{"formula": "S-vacancy–H complex near the interface of h-BN on a single MoS2 layer", "case": "d = 1.5 Å from interface 1 into ML MoS2", "xc": "HISS", "remark": "one site in one model; includes a wider rearrangement of the stack; not checked against measurements", "energy gain on capture of a free H atom (positive if bound) without change of the charge state -2 [eV]": 2.26}
{"formula": "pre-reactive complex for gas-phase ligand exchange between SnHCl and BH3 to form SnH2 and BH2Cl", "case": "2S+1 = 1", "xc": "PW6B95-D3(BJ)//ωB97X-D3(BJ)", "remark": "not checked against measurements", "298 K enthalpy referenced to the isolated reactants [kJ/mol]": -156.6}
{"formula": "Si(100)-(2×1), with one H on each dimer atom", "case": "reaction Si-H* + Ni(iPr-amd)2 → Si-Ni(iPr-amd)* + HiPr-amd (ligand exchange on a hydrogen-ended surface; iPr-amd = N,N'-diisopropylacetamidinato), 1.18 nm² cell", "xc": "r²SCAN+rVV10", "remark": "not checked against measurements", "adsorption energy prior to reaction, negative for binding [eV]": -1.07, "energy change on going from the separated reactants to the separated products [eV]": -0.43, "E_rxn at the most stable site found (separated products vs. separated reactants) [eV]": -0.54, "ΔE_rxn from the separated reactants to the adsorbed products, prior to desorption [eV]": -1.30, "desorption energy of the volatile product [eV]": 0.88}
{"formula": "c-ZrO2 (100) slab in vacuum (Fm-3m, 6 cation layers)", "case": "2 H2O(ads) per side per cell, cell area 26 Å²", "xc": "r²SCAN+rVV10", "remark": "not checked against measurements; the film left that phase as it relaxed, and what it became depends on the search; sensitive to the arrangement of H", "mean bond length of OH with 2 nearest-neighbour cations at the face of lower vacuum energy [Å]": 2.21, "mean net charge per OH from Bader analysis (bound to 2 cations, lower-vacuum-level face) [e]": -0.68}
{"formula": "ordinary-density a-SiO2 constructed with a bond-switching algorithm", "case": "reaction Si-O + HCl → Si-Cl + H-O of one molecule with one Si-O bond, one bond selected for low E_TS, r = 1.64 Å, CN(attacked Si) = 4 O, CN(leaving O) = 2 Si, θ(Si–O–Si) = 113°", "xc": "transition-state theory on r²SCAN+rVV10", "remark": "not checked against measurements; the glass is a bond-switching model; may be several orders of magnitude too high; rough, as the saddle's unstable mode wasn't resolved; no tunnelling or back reaction", "decadic logarithm of the rate coefficient in s⁻¹ for a molecule in the site neighbouring the bond at 25 °C": -5.2, "base-10 logarithm of the per-bond reaction rate in s⁻¹ under equilibrium with the gas phase (p = 1 bar, T = 25 °C)": -7.4}
{"formula": "monoclinic hafnia", "sg": "P21/c, monoclinic", "case": "nearest-neighbor Zr_Hf–Ta_Hf pair, charge -1, spin 1, about C1 symmetry, nucleus: Hf with 7 O at 2.06 to 2.24 Å, 4.04 Å from the atom with the most spin", "xc": "PBEsol on HSE06 geometries", "remark": "hardly checked against measurements for such a metal; the isotropic part lacks core polarization", "¹⁷⁷Hf Fermi contact hyperfine interaction [MHz]": 4.91, "¹⁷⁷Hf dipolar HFC A_dip (A∥ = A_iso + 2A_dip) [MHz]": 0.42}
{"formula": "h-boron nitride", "case": "nearest-neighbor H_i–C_B pair, at the measured lattice, charge +1, spin 1/2, about C3v symmetry, nucleus: B with 3 N at 1.43 to 1.47 Å, 2.9 Å from the atom with the most spin, mean of 6 alike", "xc": "HSE06 hybrid DFT", "remark": "this charge is never the stable one; in a test radical the isotropic part was over 25% off the all-electron value", "¹¹B isotropic HFCC [MHz]": -6.27, "¹¹B anisotropic hyperfine constant b (A∥ = a + 2b) [MHz]": 1.01}
{"formula": "[Hg(C3H2O4)(OH)(H2O)]⁻ in aqueous solution", "case": "T-shaped, singlet, ligand bound by 1 carboxyl O; ligand, in any protonation state: malonate", "xc": "B3LYP-D4/C-PCM with no outer waters", "Hg–O(carboxyl) bond length [Å]": 2.059, "length of the Hg–O(H) bond [Å]": 2.005, "Hg–O(water) bond distance [Å]": 2.744}